{"formula": "AuIn", "sg": "Cmmm", "case": "at 4.5 GPa", "xc": "DFT (PBEsol)", "theoretical E_gap [eV]": 0.00, "experimental value": "AuIn (phase not stated) at ambient pressure: band gap 0 eV (a metal, no gap)"}
{"formula": "rhombohedral GePbC2", "sg": "R3m, No. 160", "xc": "revPBE", "N(E) within ~0.2 eV of E_F [states/eV per atom]": 0.321, "average band velocity magnitude at E_F [10⁵ m/s]": 6.330}
{"formula": "monoclinic BiSbTe3", "sg": "C2/m, No. 12", "xc": "DFT-LDA", "remark": "doubtful: it includes the strain energy of another functional's geometry", "formation energy [eV/atom]": -0.09}
{"formula": "tetragonal Cu2Mn6CO", "sg": "P4/mmm, No. 123", "xc": "DFT (PBE)", "cell length a [Å]": 3.923, "cell parameter along the c axis [Å]": 7.860, "mass density [g cm⁻³]": 6.655, "average distance from each atom to its closest neighbor [Å]": 2.109}
{"formula": "wurtzite InSb", "xc": "MS2", "formation energy [eV/atom]": -0.08, "experimental value": "InSb (zincblende, F-43m): formation enthalpy -0.158 eV/atom (300 K)"}
{"formula": "orthorhombic PbSrO2", "sg": "Pma2, No. 28", "xc": "DFT (PBEsol)", "orientationally averaged effective hole mass (harmonic average) [m₀]": 0.290}
{"formula": "orthorhombic Sn2CdPb3Te6", "sg": "Amm2, No. 38", "case": "-2% biaxial strain parallel to (100)", "xc": "MACE-MPA-0 (machine-learned potential)", "V/N [A^3/atom]": 32.5}
{"formula": "hexagonal PtMo", "sg": "P-6m2, No. 187", "case": "fixed MoRu cell", "xc": "DFT (PBE)", "N(E) within ~0.2 eV of E_F [states/eV per atom]": 0.738, "average band velocity magnitude at E_F [10⁵ m/s]": 5.806}